DFT results

r²SCAN+rVV10 gives GeP in P-3m1 an interband ε2 (0.5 eV) of 0.02, an interband ε2 (0.75 eV) of 4.8, an interband ε2 (1 eV) of 13, an interband ε2 (1.25 eV) of 17, an interband ε2 (1.5 eV) of 24 and an interband ε2 (2 eV) of 27.
r2SCAN predicts that Ca2Mg3Cu in P6_3/mmc, no. 194 has an interband ε2 (3 eV) of 4.4 and an interband ε2 (5 eV) of 2.8.
r2SCAN predicts that ScMg2Zn3 in P-3m1, no. 164 has an interband ε2 (0.5 eV) of 78, an interband ε2 (0.75 eV) of 69, an interband ε2 (1 eV) of 56, an interband ε2 (1.25 eV) of 36, an interband ε2 (1.5 eV) of 22 and an interband ε2 (2 eV) of 17.
r2SCAN predicts that YZn3Si in I4mm, no. 107 has an interband ε2 (3 eV) of 18 and an interband ε2 (5 eV) of 9.3.
r2SCAN predicts that YMg9Ag3 in C2/m, no. 12 has an interband ε2 (3 eV) of 9.6 and an interband ε2 (5 eV) of 2.3.
r2SCAN predicts that BaScPd2 in P4/mmm, no. 123 has an interband ε2 (3 eV) of 7.2 and an interband ε2 (5 eV) of 7.5.
r2SCAN predicts that Y2Sn3Sb in I41/amd has an interband ε2 (3 eV) of 15 and an interband ε2 (5 eV) of 8.7.
r2SCAN gives Ba2NiAu6Ge in R-3m an interband ε2 (3 eV) of 10 and an interband ε2 (5 eV) of 5.8.
r2SCAN predicts that Sc8GeP3Se4 in R-3m, no. 166 has an interband ε2 (3 eV) of 8.3 and an interband ε2 (5 eV) of 9.5.
r2SCAN gives SrRu2Sn2B in P4/mmm, no. 123 an interband ε2 (3 eV) of 15 and an interband ε2 (5 eV) of 8.7.
r2SCAN predicts that La3AgN3 in P4/mmm, no. 123 has an interband ε2 (3 eV) of 6.3 and an interband ε2 (5 eV) of 6.2.
r2SCAN gives Mn2CoGaC in P4/mmm an interband ε2 (0.5 eV) of 41, an interband ε2 (0.75 eV) of 41, an interband ε2 (1 eV) of 31, an interband ε2 (1.25 eV) of 19, an interband ε2 (1.5 eV) of 17 and an interband ε2 (2 eV) of 11.
r2SCAN predicts that Sc6PdP2Se3 in C2/m, no. 12 has an interband ε2 (3 eV) of 8.4 and an interband ε2 (5 eV) of 9.6.
r2SCAN predicts that ordered CaPt2In0.5Al1.5 in P-4m2, no. 115 has an interband ε2 (0.5 eV) of 104, an interband ε2 (0.75 eV) of 64, an interband ε2 (1 eV) of 38, an interband ε2 (1.25 eV) of 28, an interband ε2 (1.5 eV) of 21 and an interband ε2 (2 eV) of 12.
r2SCAN gives V2WPd in Cmmm, no. 65 an interband ε2 (0.5 eV) of 102, an interband ε2 (0.75 eV) of 67, an interband ε2 (1 eV) of 45, an interband ε2 (1.25 eV) of 37, an interband ε2 (1.5 eV) of 34 and an interband ε2 (2 eV) of 29.
r2SCAN predicts that La2Y2Mg in C2/m has an interband ε2 (3 eV) of 8.4 and an interband ε2 (5 eV) of 3.3.
r²SCAN+rVV10 predicts that Zr5As2Te4 in R-3m, no. 166 has an interband ε2 (0.5 eV) of 38, an interband ε2 (0.75 eV) of 34, an interband ε2 (1 eV) of 28, an interband ε2 (1.25 eV) of 28, an interband ε2 (1.5 eV) of 26 and an interband ε2 (2 eV) of 18.
r2SCAN predicts that Au5Sb in C2/m, no. 12 has an interband ε2 (0.5 eV) of 67, an interband ε2 (0.75 eV) of 52, an interband ε2 (1 eV) of 37, an interband ε2 (1.25 eV) of 30, an interband ε2 (1.5 eV) of 28 and an interband ε2 (2 eV) of 21.
r2SCAN gives CaMg2Cu2Ge2 in R-3m, no. 166 an interband ε2 (0.5 eV) of 7.5, an interband ε2 (0.75 eV) of 3.3, an interband ε2 (1 eV) of 1.2, an interband ε2 (1.25 eV) of 3.3, an interband ε2 (1.5 eV) of 9.9 and an interband ε2 (2 eV) of 15.
r2SCAN gives Au5Sn7 in C2/m, no. 12 an interband ε2 (0.5 eV) of 145, an interband ε2 (0.75 eV) of 114, an interband ε2 (1 eV) of 87, an interband ε2 (1.25 eV) of 61, an interband ε2 (1.5 eV) of 43 and an interband ε2 (2 eV) of 22.
r2SCAN gives Nb4Ru7Ge6 in Im-3m, no. 229 an interband ε2 (0.5 eV) of 31, an interband ε2 (0.75 eV) of 44, an interband ε2 (1 eV) of 30, an interband ε2 (1.25 eV) of 34, an interband ε2 (1.5 eV) of 39 and an interband ε2 (2 eV) of 38.
r2SCAN gives Ti2PdAl3 in P6_3/mmc, no. 194 an interband ε2 (3 eV) of 11 and an interband ε2 (5 eV) of 13.
r2SCAN predicts that SrMgPd2Ga2 in P-3m1, no. 164 has an interband ε2 (0.5 eV) of 27, an interband ε2 (0.75 eV) of 30, an interband ε2 (1 eV) of 28, an interband ε2 (1.25 eV) of 15, an interband ε2 (1.5 eV) of 12 and an interband ε2 (2 eV) of 15.
r2SCAN predicts that TbPdZn in P-62m, no. 189 has an interband ε2 (0.5 eV) of 105, an interband ε2 (0.75 eV) of 65, an interband ε2 (1 eV) of 36, an interband ε2 (1.25 eV) of 25, an interband ε2 (1.5 eV) of 18 and an interband ε2 (2 eV) of 12.